With r2SCAN+rVV10, we obtain for I41/amd YSi2(101) on C2/c Bi2Se3O10(100) a shortest interfacial contact distance of 1.70 Å and an interface dipole of -2.30 eV.